Computed values

[TASK on r2SCAN geometries] α-Ga₂O₃ (R-3c) doped with Ti on 6.25% of the Ga sites (2.6×10²¹ cm⁻³), periodic array of neutral dopants, undoped r2SCAN lattice, site symmetry 1, no SOC (remark: not checked against measurements; another form is close in energy, and other methods may prefer it): computed ⟨E⟩ − E_v of the majority-spin impurity band in the bandgap = 4.26 eV, computed energy of the in-gap impurity band bottom in the majority-spin channel with respect to the valence band edge = 4.25 eV, computed in-gap impurity band (IB) upper edge for majority spin (VBM = 0) = 4.27 eV, occupancy of the majority-spin in-gap impurity band = 100 %, degree of localisation on Ti of the majority-spin impurity band in the gap = 88 %, contribution from the neighbours of Ti to the impurity band in the band gap (majority spin) = 6 %
[r2SCAN on r2SCAN+rVV10 geometries] 2H-WS2 (P63/mmc) with Cl on 1.56% of the S sites (5.7×10²⁰ cm⁻³), bulk layered crystal, periodic array of neutral dopants, at the undoped r2SCAN+rVV10 lattice, site symmetry m, no spin-orbit coupling (remark: not checked against measurements; another form is close in energy, and other methods may prefer it): computed ⟨E⟩ − E_v of the majority-spin impurity band in the bandgap = 0.76 eV, computed energy of the in-gap impurity band bottom in the majority-spin channel with respect to the valence band edge = 0.71 eV, computed in-gap impurity band (IB) upper edge for majority spin (VBM = 0) = 0.79 eV, occupancy of the majority-spin in-gap impurity band = 100 %, degree of localisation on Cl of the majority-spin impurity band in the gap = 11 %, contribution from the neighbours of Cl to the impurity band in the band gap (majority spin) = 59 %
[LAK on r2SCAN+rVV10 geometries] 2H-MoTe2 (P63/mmc) with Hf on 4.17% of the Mo sites (5.4×10²⁰ cm⁻³), bulk layered crystal, periodic array of neutral dopants, at the undoped r2SCAN+rVV10 lattice, site symmetry mm2, no spin-orbit coupling (remark: not checked against measurements; another form is close in energy, and other methods may prefer it): computed ⟨E⟩ − E_v of the majority-spin impurity band in the bandgap = 0.71 eV, computed energy of the in-gap impurity band bottom in the majority-spin channel with respect to the valence band edge = 0.54 eV, computed in-gap impurity band (IB) upper edge for majority spin (VBM = 0) = 0.80 eV, occupancy of the majority-spin in-gap impurity band = 0.0 %, degree of localisation on Hf of the majority-spin impurity band in the gap = 1 %, contribution from the neighbours of Hf to the impurity band in the band gap (majority spin) = 6 %
[TASK on r2SCAN geometries] AlN (space group P63mc) with 1.39% Se occupancy of the N sites (6.7×10²⁰ Se atoms per cm³), dopants neutral and periodically arranged, cell fixed at undoped r2SCAN, Wyckoff site symmetry m, no SOC (remark: not checked against measurements): computed ⟨E⟩ − E_v of the majority-spin impurity band in the bandgap = 4.31 eV, computed energy of the in-gap impurity band bottom in the majority-spin channel with respect to the valence band edge = 4.23 eV, computed in-gap impurity band (IB) upper edge for majority spin (VBM = 0) = 4.34 eV, occupancy of the majority-spin in-gap impurity band = 100 %, degree of localisation on Se of the majority-spin impurity band in the gap = 0.0 %, contribution from the neighbours of Se to the impurity band in the band gap (majority spin) = 23 %
[TASK on r2SCAN geometries] Mn-doped GaN (P63mc, 2.78% of Ga sites substituted, 1.2×10²¹ cm⁻³), ordered neutral dopants, r2SCAN lattice parameters of the pristine host, site symmetry 3m, spin-orbit coupling neglected (remark: not checked against measurements; the valence band edge is ill-defined): computed ⟨E⟩ − E_v of the majority-spin impurity band in the bandgap = 0.87 eV, computed energy of the in-gap impurity band bottom in the majority-spin channel with respect to the valence band edge = 0.63 eV, computed in-gap impurity band (IB) upper edge for majority spin (VBM = 0) = 1.12 eV, occupancy of the majority-spin in-gap impurity band = 67 %, degree of localisation on Mn of the majority-spin impurity band in the gap = 49 %, contribution from the neighbours of Mn to the impurity band in the band gap (majority spin) = 31 %
[LAK on r2SCAN geometries] diamond (Fd-3m) with Ga_C defects at a concentration of 2.8×10²¹ cm⁻³ (site fraction 1.56%), neutral dopants arranged periodically, fixed undoped r2SCAN cell, without spin-orbit interaction (remark: not checked against measurements; its carriers are neither clearly free nor bound; the valence band edge is ill-defined): computed ⟨E⟩ − E_v of the majority-spin impurity band in the bandgap = 0.27 eV, computed energy of the in-gap impurity band bottom in the majority-spin channel with respect to the valence band edge = 0.00 eV, computed in-gap impurity band (IB) upper edge for majority spin (VBM = 0) = 0.70 eV, occupancy of the majority-spin in-gap impurity band = 81 %, degree of localisation on Ga of the majority-spin impurity band in the gap = 21 %, contribution from the neighbours of Ga to the impurity band in the band gap (majority spin) = 30 %